Within r²SCAN, Hf2WSi2 [P4/mbm] is found to have a mass density of 12.01 g/cm³, an E_hull (compound itself excluded from the hull) of -8 meV atom⁻¹, an atomisation energy per atom of 6.75 eV per atom and a density of states at the Fermi level of 0.25 per eV per atom. monoclinic KCu2PaSe4 [Cm] was studied in r²SCAN, where its mass density equals 5.35 g/cm³ and its atomisation energy per atom equals 4.27 eV per atom. Within r²SCAN, trigonal BaMg2Sb2 [P-3m1] is found to have a mass density of 4.38 g/cm³, an E_hull (compound itself excluded from the hull) of -112 meV atom⁻¹ and an atomisation energy per atom of 3.08 eV per atom. In the lab, BaMg2Sb2 (P-3m1) shows a density of 4.47 g/cm³ (Al2CaSi2 type, X-ray density). cubic Cs2HgRu(CN)6 [Fm-3m] was studied in r²SCAN, where its mass density equals 3.54 g/cm³, its E_hull (compound itself excluded from the hull) equals 135 meV atom⁻¹ and its atomisation energy per atom equals 5.21 eV per atom. Within r²SCAN, trigonal BaCu2GeSe2S2 [P3121] is found to have a mass density of 4.97 g/cm³, an E_hull (compound itself excluded from the hull) of 18 meV atom⁻¹ and an atomisation energy per atom of 3.98 eV per atom. Within r²SCAN, triclinic Na13Nb4O17 [P-1] is found to have a mass density of 3.81 g/cm³ and an E_hull (compound itself excluded from the hull) of 22 meV atom⁻¹. Within r2SCAN+rVV10, gamma-copper(I) bromide [F-43m] is found to have a mass density of 5.38 g/cm³, an E_hull (compound itself excluded from the hull) of 52 meV atom⁻¹ and an atomisation energy per atom of 3.11 eV per atom. When it is measured, the density is 5.05 g/cm³ and the cohesive energy is 132.8 kcal/mol. hexagonal Ti9Ga4B12 [P-6m2] was studied in r²SCAN, where its mass density equals 5.10 g/cm³, its E_hull (compound itself excluded from the hull) equals 37 meV atom⁻¹, its atomisation energy per atom equals 6.02 eV per atom and its density of states at the Fermi level equals 0.30 per eV per atom. Within r²SCAN, hexagonal Ta5N6 [P6322] is found to have a mass density of 13.58 g/cm³, an E_hull (compound itself excluded from the hull) of 21 meV atom⁻¹, an atomisation energy per atom of 7.53 eV per atom and a density of states at the Fermi level of 0.29 per eV per atom. orthorhombic SmIrSe3 [Pnma] was studied in r²SCAN, where its mass density equals 8.95 g/cm³ and its E_hull (compound itself excluded from the hull) equals 40 meV atom⁻¹. Within r2SCAN+U, orthorhombic CuCo2O3(OH) [Pmn21] is found to have a mass density of 5.82 g/cm³ and an E_hull (compound itself excluded from the hull) of 19 meV atom⁻¹. NaNi2AlO6 [P1] was studied in r2SCAN+U+rVV10, where its mass density equals 3.96 g/cm³ and its E_hull (compound itself excluded from the hull) equals 52 meV atom⁻¹. Within r²SCAN, Pt2AsTe3 [C2/m] is found to have a mass density of 9.64 g/cm³, an E_hull (compound itself excluded from the hull) of 88 meV atom⁻¹, an atomisation energy per atom of 3.89 eV per atom and a density of states at the Fermi level of 0.27 per eV per atom. Within r²SCAN, hexagonal AlHf2SbN2 [P63/mmc] is found to have a mass density of 10.84 g/cm³, an E_hull (compound itself excluded from the hull) of 472 meV atom⁻¹, an atomisation energy per atom of 5.66 eV per atom and a density of states at the Fermi level of 0.31 per eV per atom. Within r²SCAN, CsScAl4CTe2Se4 [I-4m2] is found to have a mass density of 4.42 g/cm³, an E_hull (compound itself excluded from the hull) of 74 meV atom⁻¹ and an atomisation energy per atom of 4.17 eV per atom. Within r²SCAN, tetragonal NbAu3 [I4/mmm] is found to have a mass density of 16.32 g/cm³, an E_hull (compound itself excluded from the hull) of 88 meV atom⁻¹, an atomisation energy per atom of 4.21 eV per atom and a density of states at the Fermi level of 0.42 per eV per atom. orthorhombic Ti2BC [Cmcm] was studied in r²SCAN, where its mass density equals 4.68 g/cm³, its E_hull (compound itself excluded from the hull) equals 34 meV atom⁻¹, its atomisation energy per atom equals 6.73 eV per atom and its density of states at the Fermi level equals 0.36 per eV per atom. Within r²SCAN, hexagonal Ti2BN [P63/mmc] is found to have a mass density of 4.91 g/cm³, an E_hull (compound itself excluded from the hull) of 35 meV atom⁻¹, an atomisation energy per atom of 6.52 eV per atom and a density of states at the Fermi level of 0.25 per eV per atom. Within r²SCAN, K2Mo2O7 [P-1] is found to have a mass density of 3.61 g/cm³, an E_hull (compound itself excluded from the hull) of -20 meV atom⁻¹ and an atomisation energy per atom of 5.24 eV per atom. tetragonal La2SbN [P4/nmm] was studied in r2SCAN+rVV10, where its mass density equals 6.40 g/cm³, its E_hull (compound itself excluded from the hull) equals -39 meV atom⁻¹ and its atomisation energy per atom equals 5.62 eV per atom. rhombohedral SrPH [R3m] was studied in r2SCAN+rVV10, where its mass density equals 3.21 g/cm³ and its atomisation energy per atom equals 3.53 eV per atom. Within r2SCAN+rVV10, CaSnS2 [R-3m] is found to have a mass density of 3.86 g/cm³, an E_hull (compound itself excluded from the hull) of 95 meV atom⁻¹ and an atomisation energy per atom of 4.37 eV per atom. tetragonal strontium titanate was studied in r²SCAN, where its mass density equals 5.11 g/cm³, its E_hull (compound itself excluded from the hull) equals -47 meV atom⁻¹ and its atomisation energy per atom equals 6.45 eV per atom. In experiments on SrTiO3 (tausonite, cubic perovskite, Pm-3m), the density is 5.12 g/cm³. Within r²SCAN, hexagonal TiMoC2 [P63/mmc] is found to have a mass density of 6.87 g/cm³, an E_hull (compound itself excluded from the hull) of 10 meV atom⁻¹, an atomisation energy per atom of 7.00 eV per atom and a density of states at the Fermi level of 0.18 per eV per atom. Ga2(CN2)3 [R-3c] was studied in r²SCAN, where its mass density equals 3.44 g/cm³, its E_hull (compound itself excluded from the hull) equals 172 meV atom⁻¹ and its atomisation energy per atom equals 5.28 eV per atom. Within r²SCAN, hexagonal ScNiAs [P-62m] is found to have a mass density of 6.51 g/cm³, an E_hull (compound itself excluded from the hull) of 39 meV atom⁻¹, an atomisation energy per atom of 4.90 eV per atom and a density of states at the Fermi level of 0.27 per eV per atom. orthorhombic KTlLa2Th2Ti2O12 [Pmma] was studied in r²SCAN, where its mass density equals 7.01 g/cm³, its E_hull (compound itself excluded from the hull) equals 53 meV atom⁻¹ and its atomisation energy per atom equals 6.71 eV per atom. Within r2SCAN+rVV10, rhombohedral AcPaC2 [R-3m] is found to have a mass density of 10.47 g/cm³, an E_hull (compound itself excluded from the hull) of 173 meV atom⁻¹, an atomisation energy per atom of 6.75 eV per atom and a density of states at the Fermi level of 0.64 per eV per atom. hexagonal CrCoP [P-62m] was studied in r²SCAN, where its mass density equals 6.85 g/cm³, its E_hull (compound itself excluded from the hull) equals 15 meV atom⁻¹, its atomisation energy per atom equals 4.41 eV per atom and its density of states at the Fermi level equals 0.68 per eV per atom. orthorhombic RbLiO2 [Pnma] was studied in r²SCAN, where its mass density equals 3.65 g/cm³, its E_hull (compound itself excluded from the hull) equals 23 meV atom⁻¹ and its atomisation energy per atom equals 3.36 eV per atom. HfTi2C2Bi2 [R-3m] was studied in r²SCAN, where its mass density equals 9.32 g/cm³, its E_hull (compound itself excluded from the hull) equals -19 meV atom⁻¹, its atomisation energy per atom equals 5.80 eV per atom and its density of states at the Fermi level equals 0.29 per eV per atom. Chevrel-phase MgMo3Se4 [P-1] was studied in r²SCAN, where its mass density equals 6.24 g/cm³, its E_hull (compound itself excluded from the hull) equals -2 meV atom⁻¹ and its atomisation energy per atom equals 4.38 eV per atom.